{"compound": "Ge at the Σ5 (310)[001] symmetric tilt grain boundary in bcc Mo", "system": "one solute atom per 0.78 nm²", "method": "RPBE", "remark": "only its sign in r2SCAN was checked against measurements", "ΔW_sep per solute atom (Rice-Wang), solute at the most stable site of either fracture surface, negative for embrittlement [eV]": -1.52}
{"compound": "electron attachment to an isolated Ni(CO)₂(PF₃) molecule with dissociation into neutral Ni(CO)₂ and the PF₃⁻ anion", "method": "B2GP-PLYP-D3(BJ)//ωB97X-D3(BJ)", "remark": "not checked against measurements", "thermodynamic energy threshold E_thr at 0 K [eV]": 1.88}
{"compound": "low-density amorphous InGaZnO₄ (4.75 g/cm³)", "system": "In atom (bonded to 5 O; 2.95 Å from the defect) at interstitial H (charge +1; as a hydroxyl; nearest metals Ga at 2.4 Å, In at 2.7 Å, Zn at 2.9 Å, In at 2.9 Å and Zn at 3.2 Å)", "method": "r2SCAN", "remark": "such values missed their lab check, which had only other elements; a learned potential made the glass", "¹¹⁵In NQCC (C_Q) [MHz]": 192, "EFG tensor asymmetry": 0.55}
{"compound": "separation of gas-phase Mo(OH) into neutral Mo and OH fragments", "method": "r²SCAN-D4//ωB97X-D3(BJ)", "remark": "not checked against measurements", "BDE at 0 K [eV]": 3.54}
{"compound": "aluminum nitride (AlN)", "space_group": "P6₃mc, No. 186", "system": "ordered alloy with B on 1 of 4 Al sites, wurtzite structure, neutral Al3BN4 cell of symmetry P3m1, B fills whole (0001) planes, in tension along [0001], other stresses relaxed", "method": "r2SCAN", "transverse strain ε_⊥ orthogonal to [21̄1̄0] and the load under an applied tensile strain of 1% [%]": -0.2, "transverse strain ε_⊥ orthogonal to [21̄1̄0] and the load under an applied tensile strain of 2.5% [%]": -0.4, "transverse strain ε_⊥ orthogonal to [21̄1̄0] and the load under an applied tensile strain of 5% [%]": -0.8, "transverse strain ε_⊥ orthogonal to [21̄1̄0] and the load under an applied tensile strain of 7.5% [%]": -1.0, "transverse strain ε_⊥ orthogonal to [21̄1̄0] and the load under an applied tensile strain of 10% [%]": -1.2, "transverse strain ε_⊥ orthogonal to [21̄1̄0] and the load under an applied tensile strain of 12.5% [%]": -1.3}
{"compound": "N adatom layer on the Si-terminated (112) face of tetragonal-phase WSi₂", "system": "1.24 nm² cell", "method": "optB88-vdW//rev-vdW-DF2", "remark": "not checked against measurements", "integral formation energy per adsorbate at 0.8 nm⁻², referred to gaseous N₂ [eV]": -1.01, "integral formation energy per adsorbate at 2.4 nm⁻², referred to gaseous N₂ [eV]": -1.10}
{"compound": "amorphous SiO₂ with 4.1×10¹⁴ OH/cm²", "system": "inhibitor layer of hexafluoroacetylacetone (enol) (bound by Hhfac + OH* → C5HO2F6* + H2O), 1.45 nm² cell", "method": "HSE06-D3(BJ)//r²SCAN+rVV10", "remark": "r2SCAN+rVV10 missed its lab check on layers' densities and losses; one patch of a glass that a learned potential made; the slab has a lower form; this layer may not form", "differential reaction energy per molecule between coverages of 0 and 0.7 nm⁻² [eV]": 0.01, "differential reaction energy per molecule between coverages of 0.7 and 1.4 nm⁻² [eV]": 0.45, "differential reaction energy per molecule between coverages of 1.4 and 2.1 nm⁻² [eV]": 0.30}
{"compound": "titanium disilicide (TiSi₂)", "space_group": "Fddd, No. 70", "system": "magnesium interstitial defect (Mgᵢ)", "method": "RPBE on r²SCAN geometries", "remark": "not checked against measurements; a lower, disordered structure isn't counted; it pushes an atom of Si off its site", "Mg defect formation energy (reference: elemental bulk Mg) [eV]": 3.68}
{"compound": "a-Si₄O₅N₂", "system": "reaction Si-O + NH3 → Si-NH2 + H-O of one molecule with one Si-O bond, at one 1.67 Å bond picked for a low transition state and for a low product, with the attacked Si bonded to 3 O and 1 N, and the leaving O to 2 Si at an angle of 91° to the bond", "method": "PBE0-D3(BJ) on r²SCAN+rVV10 geometries", "remark": "not checked against measurements; a learned potential made the glass; other bonds change too; the molecule is no longer intact at the start", "energy of the pre-reaction complex relative to the gas-phase molecule and the bare glass [eV]": -0.60}
{"compound": "the gas-phase dissociative electron attachment e⁻ + MoBr(CO)3 → Mo(CO)3⁻ + Br", "method": "r²SCAN-D4//ωB97X-D3(BJ)", "remark": "not checked against measurements", "thermodynamic energy threshold E_thr at 0 K [eV]": 1.76}
{"compound": "bare NiAl(110)", "system": "surface Al atom (bonded to 6 Ni and 2 Al, and to O of the adsorbate; 0.2 Å above the adsorbate-free surface's top heavy atom) beside intact adsorbed acetic acid, coverage 1.08 per nm²", "method": "r²SCAN ΔSCF on r²SCAN+rVV10 geometries", "remark": "its lab check passed, but had no case like this; its calibration, in a metal, may not carry over; at best metastable, as a reacted form is lower", "binding energy of the Al 2p3/2 photoemission line (zero at the Fermi level, calibrated using one measured line) [eV]": 72.93}
{"compound": "oxygen-transfer redox reaction PtCl₂(CO)(g) + N₂O(g) → PtOCl₂(CO)(g) + N₂(g)", "method": "ωB97X-D3(BJ)", "transition-state entropy at 298 K and 1 bar (relative to the separated reactants, triplet path, step 2 of 2) [J/(mol K)]": -135.2, "zero-point contribution to the transition-state enthalpy (relative to the separated reactants, triplet path, step 2 of 2) [kJ/mol]": -8.0}
{"compound": "Ir(C₂H₄)F₅(a) → IrF₅(a) + C₂H₄(a) on the iridium (111) surface", "method": "RPBE//rev-vdW-DF2", "remark": "this method puts whole depositions too far uphill", "Δ_rE for separately adsorbed species [eV]": 0.31}
{"compound": "Mo₄O₁₁", "space_group": "P2₁/c, No. 14", "method": "rev-vdW-DF2", "remark": "has imaginary modes; its phonons are doubtful", "phonon cutoff frequency ν_max, excluding LO–TO splitting [1/cm]": 957, "ZPE [eV/atom]": 0.071, "S_vib at 298 K per mole of formula units [J/(mol K)]": 289.8}
{"compound": "Hf₀.₅Zr₀.₅O₂ in the antipolar Pbca structure with a cation-site Ce doping level of 6.25%", "system": "clamped to the polar phase's (111) plane at +3% biaxial strain, in its own lowest orientation, one quasi-random Hf15Zr15Ce2O64 cell", "method": "r²SCAN+rVV10", "remark": "not checked against measurements", "total energy difference with respect to the Pca2_1 ferroelectric film [meV per formula unit]": -1.6}
{"compound": "BN adsorbed on Ru(10-15)", "method": "rev-vdW-DF2", "minimum adsorbate–surface B–Ru distance [Å]": 2.14, "minimum adsorbate–surface N–Ru distance [Å]": 2.01, "d(B–N) in the adsorbate [Å]": 1.40}